Calculations on a La-for-Hf substitution paired with a H interstitial in ferroelectric orthorhombic hafnium dioxide (charge +1, spin 1/2, about C1 symmetry, nucleus: O with 1 O at 2.07 Å and 4 Hf at 2.21 to 2.29 Å, 2.07 Å from the atom with the most spin) with HSE06 (remark: a lower, rearranged state exists; the electron may be partly the host's own) yield an isotropic ¹⁷O hyperfine constant A_iso of -70.6 MHz, an electron–nuclear dipolar coupling constant T for ¹⁷O (A∥ = A_iso + 2T) of -65.5 MHz, a ¹⁷O nuclear quadrupole coupling e²Qq/h of -6.30 MHz, an electric field gradient asymmetry parameter of 0.25, a site spin magnetisation (Voronoi-cell integration) of 0.397 electrons and an atomic s spin population ρ_s (PAW sphere) of 0.011 electrons.